Formula; Symmetry; Functional; Remark; E_f [eV atom⁻¹]
TeSe3O12; P2, no. 3; MACE-MPA-0 (machine-learned potential); -; -0.51
Cu3PO4 (copper(I) phosphate); P-3m1, no. 164; r2SCAN+D3(BJ); -; -1.25
MgScZnPt; P4mm; r²SCAN; -; -0.72
Sb2OSe2; C2/m, no. 12; rVV10; -; -0.63
BeHgZnS3; P3m1, no. 156; PET-OMAD-S+D3(BJ) (machine-learned potential); -; -0.67
MnPt5; Cmmm; WC; doubtful: it includes the strain energy of another functional's geometry; -0.20
Mg3CdZn2O6; P3m1, no. 156; LDA; doubtful: it includes the strain energy of another functional's geometry; -2.24
Mg3Te2Se; Immm, no. 71; r²SCAN; -; -1.12
NaHgBiS4; I-4, no. 82; PET-MAD-S 1.6+D3(BJ) (machine-learned potential); -; -0.34
MgB2C2; Pnnm, no. 58; GGA-PBEsol; -; -0.15
MgAcSnBr; R-3m, no. 166; LDA; doubtful: it includes the strain energy of another functional's geometry; -1.12
Ge7C; Amm2, no. 38; r2SCAN+D3(BJ); -; 0.33
NiCu3Ga2; P-3m1, no. 164; HSE; -; 0.08
Y3ZrSn2; P-4m2; HSE; doubtful: it includes the strain energy of another functional's geometry; -0.68
PbGe2F6; C2/m, no. 12; PET-MAD-S 1.6 (machine-learned potential); -; -2.33
HgGaCl4; P-1, no. 2; rVV10; -; -1.08